Calculated properties

formula, symmetry, system, theory, remark, result
formation of Ta(SiF2CH3)(CH3)2Cl2 from Ta(CH3)3Cl2 and SiF2 via gas-phase insertion, -, -, PBE0-D3(BJ)//ωB97X-D3(BJ), the same calculation in ωB97M-V missed its lab check on transition metals' reaction enthalpies, reaction enthalpy at 298 K -160.0 kJ/mol
gas-phase silylation MoO2(acac)2 + SiH2Cl2 → MoO2(SiHCl2)(acac) + Hacac, -, "Hacac: acetylacetone (enol), acac: acetylacetonate", ωB97X-D3(BJ), "a species has a lower, rearranged form", Mo-Si distance (new bond in the first product) 2.53 Å; Mo-Si Mayer bond order (new bond in the first product) 0.89; Hirshfeld charge on the Mo in the first product 0.81 e
Ag, "Fm-3m, #225", Sc substituting for Ag at the (111) coherent twin boundary, r2SCAN (VASP), this method missed its lab check; no larger than its uncertainty, change in the fault energy per 1% of sites (estimated for a dilute random solution) -0.1 mJ/m²
zircon (ZrSiO4), -, "fluorine on the oxygen site complexed with an interstitial hydrogen atom, charge 0, atom: Si with 1 H at 1.45 Å, 3 O at 1.64 to 1.65 Å and 1 F at 2.12 Å, 1.5 Å from the defect", HSE06 ΔSCF on r2SCAN geometries, such values missed their lab check; the frozen core may make Si's shifts 10 to 20% too large, core-level Si 2p binding-energy shift (relative to the perfect crystal) -0.46 eV
"ZrO2:La,Mo (12.5 and 6.25 cat%, respectively) in the monoclinic P21/c phase", -, "cell and ions relaxed to zero stress, single Zr26La4Mo2O64 SQS cell", GGA-PBEsol, the monoclinic phase is strongly distorted, mean static permittivity (at fixed strain) 28.8; lowest principal static permittivity (at fixed strain) 21.2; middle principal static permittivity (at fixed strain) 29.8; highest principal static permittivity (at fixed strain) 35.4
protolysis AlH(CH3)2 + (CH3)2NNH2 → AlH(CH3N(CH3)NH)(CH3) + CH4 (gas phase), -, -, ωB97X-D3(BJ), -, Al-C distance (reacting bond in the first reactant) 1.95 Å; Al-C Mayer bond order (reacting bond in the first reactant) 1.06; Hirshfeld charge on the Al in the first reactant 0.55 e; H-N distance (reacting bond in the second reactant) 1.01 Å; H-N Mayer bond order (reacting bond in the second reactant) 0.99
MgZnO2 (Pmc21) with Mo on 3.12% of the Mg sites (6.6×10²⁰ cm⁻³), -, "ordered alloy, periodic array of neutral dopants, at the undoped r2SCAN lattice, site symmetry 1, no spin-orbit coupling", TASK on r2SCAN geometries, "the same calculation in HSE06 missed its lab check; another form is close in energy, and other methods may prefer it; dopant states pin the Fermi level, so the carrier count is an estimate", optical effective mass along a (undoped host with as many electrons in rigid bands) 0.414 m_e; optical effective mass along b (undoped host with as many electrons in rigid bands) 0.441 m_e; optical effective mass along c (undoped host with as many electrons in rigid bands) 0.428 m_e
AlClF* → AlF* + Cl* on the Al-terminated NiAl(100) surface, -, -, RPBE//rev-vdW-DF2, this method puts whole depositions too far uphill, reaction energy (each species adsorbed separately) -0.47 eV
the reaction SiH3CH3* → SiH2CH3* + H* on Si-terminated PtSi(011) (axes b < a < c) precovered with 6.3 Cl per nm², -, 1.58 nm² cell, optB88-vdW//rev-vdW-DF2, the same calculation in rev-vdW-DF2 missed its lab check on clean surfaces' barriers; the surface itself rearranges; it binds differently on the clean surface, "energy of the transition state less that on the clean surface, both relative to the gas 0.26 eV"
c-Si, -, "carbon on a lattice site complexed with carbon on a lattice site, total magnetization (μB): 0 for q = 0, 1 for q = -1", HISS, "the spin is unsure; may be a broken-symmetry spin state; the pair isn't bound at some charges; from an extrapolated curve; such barriers missed their lab check, and real ones can be far lower", classical capture barrier from the configuration-coordinate curves (hole capture at charge -1) 0.93 eV
"AlN(10-10) with coadsorbed NH2 and H, one on each first-layer Al and N atom, respectively", -, "N atom (bonded to 2 C and Hf) of intact adsorbed Hf(NMe2)4, areal coverage of 1.08 per square nanometer", PBEsol ΔSCF on r2SCAN+rVV10 geometries, "its lab check passed, but had no case like this", "core-level N 1s binding energy (from the vacuum level of the adsorbate-free surface, calibrated to one measured line) 401.38 eV; core-level N 1s binding-energy shift (relative to the substrate's own line) 0.43 eV"
conversion of Al(OH)2(NHAlCl2(H2O))(H2O) into AlCl2(OOH)(H2O) and Al(OH)2(NH2)(H2O) by reaction with H2O2 in water, -, "non-ionized species at 1 mol·L⁻¹ in pure water, solvent not modeled explicitly", DLPNO-CCSD(T)/CBS//B3LYP-D4 plus ωB97M-V/SMD solvation, checked against only a few measurements, Gibbs energy of reaction at 25 °C -13.0 kJ/mol
wurtzite ZnO, -, "molybdenum on the zinc site, net charge +2, S = 1 spin state, roughly trigonal (C_3v)", r2SCAN on HSE06 geometries, -, net spin on all the Mo atoms 1.59 electrons; net spin on all the O atoms 0.34 electrons; net spin on all the Zn atoms 0.07 electrons
polar orthorhombic (Pca21) Hf0.5Zr0.5O2 with N on 3.12% of the anion sites and F on 3.12% of the anion sites, -, "zero stress, single Hf16Zr16O60N2F2 SQS, single domain, axis 1 ∥ long axis, axis 3 ∥ P (fluorite reference)", r2SCAN+rVV10, not checked against measurements, elastic constant C11 395 GPa; elastic constant C22 404 GPa; elastic constant C33 403 GPa; elastic constant C23 135 GPa; elastic constant C13 117 GPa; elastic constant C12 152 GPa
Zr diffusion along the Σ5 (310)[001] symmetric tilt grain boundary in bcc Mo, -, -, GGA-PBEsol, the same calculation in r2SCAN missed its lab check, segregation energy from its most stable site in bulk Mo (negative if bound) -0.45 eV
"fluorinated anatase TiO2(001), with 4.7 terminal F per nm², after adsorbing 6.2 HF per nm²", -, "removal of one surface atom as TiF4(g), 1.28 nm² cell", HSE06//r2SCAN+rVV10, "not checked against measurements; a rebuilt layer, which a real surface needn't reach; an upper bound", "removal energy (at the easiest site found, with any ligands taken from the surface) 1.76 eV"
beta-Si3N4, P63/m, "Ge on Si's site next to Mg on Si's site, charge -1, spin 1/2, about Cs symmetry, nucleus: Mg with 4 N at 1.92 to 2.00 Å, part of the defect, 2.0 Å from the atom with the most spin", r2SCAN on HSE06 geometries, -, quadrupole coupling eQVzz/h of ²⁵Mg 9.66 MHz; net spin on the atom (in its Voronoi cell) -0.002 electrons
α-AlF3(01-12) at the hexacoordinated surface site, -, "reaction Al* + 3 F* + HNMe2(g) → Al vacancy + AlF2(NMe2)(g) + HF(g) at a top Al atom (originally bonded to 6 F), lateral cell area of 1.92 nm²", ωB97M-V//r2SCAN+rVV10, r2SCAN+rVV10 missed its lab check on which materials etch, overall reaction energy per atom removed 6.39 eV
organosilicate glass (SiCOH) with CH3/Si = 1 (Si22C22O33H66 model), -, "reaction Si-O + H2S → Si-SH + H-O of one molecule with one Si-O bond, site selected as typical, Si–O distance 1.61 Å, first shell of 3 O and 1 C for the attacked Si and 2 Si for the leaving O, Si–O–Si = 149°", rev-vdW-DF2 on r2SCAN+rVV10 geometries, the same calculation in r2SCAN+rVV10 missed its lab check on reaction energies; the glass is a bond-switching model, "reaction energy (from the free gas and the empty glass, negative if favourable) 0.95 eV"
Ni_ad on free-standing ML 2H-MoS2 at 2% tensile biaxial strain, -, -, dielectric-dependent range-separated hybrid r2SCAN, such values missed their lab check, transition level above valence band (+1/0) 0.49 eV; transition level below conduction band (+1/0) 1.74 eV; transition level relative to the vacuum level (+1/0) -6.01 eV
amorphous Ga-Zn oxide (Ga:Zn = 1:2), -, "Ga atom (bonded to 4 O; 3.49 Å from the defect) at interstitial H (charge +1; as a hydroxyl; nearest metals Ga at 2.4 Å, Zn at 2.4 Å, Zn at 2.5 Å, Zn at 2.9 Å and Zn at 3.0 Å)", HSE06 on r2SCAN geometries, such values missed their lab check; a learned potential made the glass; includes a lasting rearrangement of the glass, quadrupole coupling C_Q of ⁷¹Ga -23.7 MHz
an antiparallel bilayer of H-WTe2 in AbA BaB stacking, -, "sites lettered from the bottom, anions in capitals", optB86b-vdW, not checked against measurements, interlayer shear mode of rigid layers 16.3 cm-1; interlayer breathing mode of rigid layers 23.7 cm-1
reaction HCOOH* → HCO* + OH* on Rh(111) precovered with 1.9 (MeCp) per nm², -, simulation cell of 1.57 nm² in the surface plane, rev-vdW-DF2, -, C-O distance in the transition state (breaking bond) 1.99 Å; magnitude of the transition state's imaginary frequency (rigid slab) 238 cm-1; net Bader charge on the adsorbate in the transition state -0.66 e; zero-point correction to the forward barrier -0.04 eV
splitting of adsorbed AlH(CH3)2 into adsorbed Al(CH3)2 and one hydrogen adatom on Al-terminated RuAl(100) with aluminum predeposited at an areal density of 14.9 atoms/nm², -, simulation cell of 1.07 nm² in the surface plane, rev-vdW-DF2, "this method missed its lab check on clean surfaces' barriers; the barrier may be too high, as the path starts above the reactants' lowest state; the layer is metastable", "activation barrier from the adsorbed reactant 0.34 eV; reverse activation barrier from the separately adsorbed products 0.21 eV; energy of the transition state relative to the gas-phase reactant -1.12 eV; energy of the transition state less that on the clean surface, both relative to the gas -0.21 eV"
Na at the coincidence interface of Cu(111) with bcc Ta(110), -, "A = 0.78 nm² per solute, coincidence lattice of 14:10 surface meshes, azimuthal rotation 10.2°, Ta strained by 3.1% and -2.7%", RPBE, "not checked against measurements; an idealized interface, with no sites tried inside the Ta", segregation energy from a substitutional site in bulk Cu (negative if bound) (most stable site) -0.33 eV
Pt(111) (clean surface), -, "ordered monolayer of the thiol C2H6S (R-SH → RS* + ½ H2, R = ethyl), 4.28 × 10¹⁴ molecules/cm², 2 per cell", rev-vdW-DF2, this kind of calculation missed its lab check, "monolayer thickness (from the uncoated surface's top atom to the molecules', not counting H) 3.9 Å"
distorted cubic TaN(100) without adsorbates, -, "intact adsorbed SiH3(NiPr2), areal coverage of 0.65 per square nanometer", r2SCAN on r2SCAN+rVV10 geometries, "the thin slab distorts; the surface is metastable, as it has a lower form; at best metastable, as a reacted form is lower", work function with the adsorbate 2.98 eV
IrSi, "Pnma, #62", "MnP-type, b < a < c, (101)[010] shear, all other stress components relaxed", r²SCAN, past the first instability in r2SCAN, strain normal to the plane (at 17.5% shear strain) 2.3 %; strain normal to the plane (at 21% shear strain) 2.2 %
amorphous indium gallium zinc oxide with an atomic ratio of In:Ga:Zn = 3:1:2, -, "O atom (bonded to 3 In and 1 Zn; 3.77 Å from the defect) at interstitial H (charge +1; as a hydroxyl; nearest metals Zn at 2.4 Å, Zn at 2.5 Å, Zn at 2.7 Å, Zn at 2.8 Å and Ga at 3.1 Å)", r²SCAN, "not checked against measurements; a learned potential made the glass; without the cell's charged background, about 0.2 eV higher per unit of positive charge; with the core hole its sign may differ", initial-state O 1s binding-energy shift (relative to its element's mean in the defect-free film) -0.19 eV; initial-state O 1s binding-energy shift (relative to the same atom without the defect) -0.33 eV
product complex of the gas-phase protolysis Rh(EtCp)(CO)2 + HBr → RhBr(CO)2 + EtCpH, -, singlet; EtCpH: 1-ethylcyclopentadiene, ωB97M-V//ωB97X-D3(BJ), not checked against measurements, enthalpy at 298 K relative to the separated reactants -44.2 kJ/mol
NiSi, "Pnma, #62", "N-O pair (both atoms off-center substitutionals on Ni sites), MnP-type structure, 96-site supercell, pair separation 2.67 Å, ideal site separation 3.85 Å, 1 shared host neighbour(s), N coordinated by 3 Si and 1 Ni, O coordinated by 3 Si", RPBE on rescaled r2SCAN geometries, "not checked against measurements; may include binding to the vacancies beside the guests; the interaction reaches far, so further shells and periodic images may matter", binding energy (positive if they attract) 0.595 eV
monoclinic HfO2, P21/c, "vacancy of Hf next to interstitial H, net spin 1 μB at charge -2 and 0 μB at charge -3", HISS, one charge is never the lowest (negative U); such values missed their lab check, "relaxation energy (charge -2, from the geometry of charge -3) 1.56 eV; Huang Rhys factor (charge -2, from the geometry of charge -3) 41; effective phonon energy (charge -2, along the -2/-3 configuration coordinate) 34 meV; relaxation energy (charge -3, from the geometry of charge -2) 1.77 eV; Huang Rhys factor (charge -3, from the geometry of charge -2) 45; effective phonon energy (charge -3, along the -2/-3 configuration coordinate) 36 meV"